DFT results

## V3Co5 [Cmmm]
DFT (r2SCAN) results
DOS at the Fermi level: 0.67 per eV per atom

## Ce3N2Te2 [C2/m]
DFT (r2SCAN) results
DOS at the Fermi level: 1.58 per eV per atom

## tetragonal VMnGa₂ [P4/mmm]
DFT (r2SCAN) results
DOS at the Fermi level: 0.35 per eV per atom

## orthorhombic La₅YAu₆ [Immm]
DFT (r2SCAN) results
DOS at the Fermi level: 0.72 per eV per atom